Calculated properties

D022 Al₃Ta | r²SCAN + Boltzmann transport with electron-phonon scattering (remark: this method missed its lab check) | a-axis phonon-limited resistivity at 295 K 23.1 μΩ·cm | phonon-limited electrical resistivity along c at 295 K 25.1 μΩ·cm | phonon-limited electrical resistivity at 295 K from the direction-averaged conductivity 23.7 μΩ·cm | electron mean free path λ at 295 K, from the ρλ product and the phonon-limited resistivity 25.3 nm
aqueous cleavage of the Si-Si bond of Si(OH)-Si under the dimer of a nine-atom cage cut from Si(100) and capped with H (a cluster model of silicon) by HF, extra explicit waters: 3, etchant: 1 M, mechanism: associative | ωB97M-V/SMD//B3LYP-D4 (remark: this method missed its lab check) | ΔE‡_elec(gas) contribution to ΔG‡ (25 °C) 53.7 kJ/mol | contribution of implicit solvation to the free energy of activation at 25 °C -34.5 kJ/mol | zero-point correction to the Gibbs free energy barrier at 25 °C 4.2 kJ/mol | thermal contribution to the activation enthalpy (excluding zero-point energy) at 25 °C 1.7 kJ/mol | -TΔS term in the Gibbs free energy barrier at 25 °C 47.7 kJ/mol